DFT results

| compound | space group | system | theory | calculated band-gap energy [eV] | observed |
|---|---|---|---|---|---|
| trigonal hafnium tantalum niobium carbide (Hf3Ta2NbC6) | P-3m1 | in the unit cell of Ti3Ta2NbC6 | HSE | 0.00 | - |
| hexagonal NaAlAsH | P6_3mc | at a pressure of 3 GPa | PBE0 | 3.49 | - |
| cubic NiAu2Zn intermetallic | Fm-3m | - | optB88-vdW | 0.00 | - |
| rhombohedral barium strontium fluoride (BaSrF2) | R-3m | - | HSE | 0.00 | - |
| tetragonal SnZr3 intermetallic | I4/mmm | - | r²SCAN | 0.00 | SnZr3 (A15, Pm-3n): band gap 0 eV (a metal, no gap) |
| rhombohedral Ag2TeBr6 | R-3 | - | r2SCAN+D3(BJ) | 2.19 | - |
| monoclinic yttrium sulfide (Y2S3) | C2/c | in the unit cell of Sc2S3 | optB88-vdW | 0.82 | unstrained Y2S3 (monoclinic, P21/m): band gap 2.58 eV |
| tetragonal iron cobalt germanide (Fe2CoGe) | P4/mmm | - | HISS | 0.00 | - |